| Crystal | Space group | System | Method | Remark | Result | experiment |
|---|---|---|---|---|---|---|
| awaruite (FeNi3) | - | (111) facet, 8.1 Å film | GGA-PBE | - | net spin moment 1.20 μB per atom | - |
| (100) ordered Ta0.5Nb0.5Se4 surface | P422 | 17.7 Å film | GGA-PBE | - | calculated VBM–CBM gap 0.00 eV | - |
| Ta2O5 | C2/m | tin replacing tantalum, 25% Sn | r²SCAN | - | lattice parameter a 9.224 Å; lattice parameter b 6.552 Å; length of lattice vector c 6.552 Å; average distance from the impurity site to the 5 nearest atoms 1.996 Å; volumetric strain based on volume per atom 13.65 % | - |
| LiRbS | P4/nmm | - | HSE06@PBE | - | calculated lowest direct bandgap 4.062 eV | - |
| Hg2Cd4SeSTe4 | C2 | - | GGA-PBEsol | - | energy of mixing ΔE_mix (reference states: Cd2HgSTe2 and Cd2HgSeTe2, both in space group Imm2) -0.227 meV/atom | - |
| (101) gamma-AlTi surface | - | 9.2 Å film | GGA-PBEsol | - | surface energy per unit area 1.90 J/m^2 | - |
| (010) NbZr2N3 surface | Immm | 9.1 Å film | PET-OMat-S (machine-learned potential) | - | surface energy per unit area 1.12 J/m^2 | - |
| Nb2TiCN2 | Imm2 | hafnium replacing niobium (site 1 of 2), 10% Hf | GGA-PBEsol | - | lattice parameter a 3.074 Å; lattice parameter b 4.355 Å; length of lattice vector c 9.297 Å; average distance from the impurity site to the 6 nearest atoms 2.200 Å; volumetric strain based on volume per atom 0.657 % | - |
| (110) Al5Cu3Ru2 surface | C2/m | 15.9 Å film | r²SCAN | doubtful: it includes the strain energy of another functional's geometry | surface energy per unit area 1.89 J/m^2 | - |
| Rh | - | (111) thin film, about 9 Å thick, with Pt for the outermost Rh | SCAN | - | electron work function 5.60 eV | - |
| Si3C | Imm2 | neutral silicon monovacancy (site 2 of 3), 40-atom cell | GGA-PBEsol | - | D(E) averaged from about 0.4 eV below to about 0.4 eV above EF 0.121 states/eV per atom | - |
| NaLiS2 | P3m1 | - | GW (G0W0@PBEsol) | - | calculated VBM–CBM gap 2.55 eV | - |
| TaTiC2 | P4/mmm | neutral tantalum monovacancy, 32-atom cell, from the pure elements | r²SCAN+SOC | doubtful: it includes the strain energy of another functional's geometry | E_form 6.55 eV | - |
| 3R-MoSSe | R3m | sheet, 4 layers | r²SCAN | doubtful | electron work function 5.95 eV | - |
| Te | Pm-3m | neutral interstitial oxygen, 32-atom cell, from the pure elements | SevenNet-0 (machine-learned potential) | - | E_form -0.56 eV | - |
| ordered NiGe0.5Si0.5 | P21 | - | PET-OMat-S (machine-learned potential) | - | modulus of rigidity (Hill average) 32.73 GPa; Hill Young's modulus EH 91.30 GPa | - |
| (10-10) wurtzite HgSe surface | P63mc | 7.5 Å film | GGA-PBEsol | - | calculated VBM–CBM gap 0.54 eV | bulk HgSe (F-43m): band gap 0.0 eV (zero-gap material) |
| GaIn3Se3S | P3m1 | neutral indium monovacancy (next to 1 In and 3 Se), 32-atom cell, from the pure elements | r²SCAN+D3(BJ) | - | E_form 3.24 eV | - |
| GaIn2Te2Se | P3m1 | lead replacing indium (next to 6 Te), 25% Pb | LDA | - | D(E) averaged from about 0.4 eV below to about 0.4 eV above EF 0.362 states/eV per atom | - |
| TiHfS2Se2 | - | bromine replacing sulfur in a sheet, under -1.6% of biaxial strain in its plane, 25% Br | GGA-PBEsol | - | vertical distance between the top and bottom atoms 3.286 Å; average distance from the impurity site to the 3 nearest atoms 2.700 Å; ΔA_atom/A_atom 0.000 % | - |
| In3Se2S | Cm | - | PBEsol+D3 | - | me* 0.07 m0 | - |
| rock-salt HfN | - | sulfur replacing nitrogen, 1 in 16 | LDA | doubtful: it includes the strain energy of another functional's geometry | substitution energy E_sub 3.31 eV | - |
| rhombohedral Al4C3 | R-3m | - | LDA | - | formation energy -0.14 eV atom⁻¹ | formation enthalpy -215.8 kJ/mol (298 K) |
| lautite (CuAsS) | Pnma | neutral sulfur self-interstitial, 24-atom cell, from the pure elements | GGA-PBEsol | - | E_form 1.24 eV | - |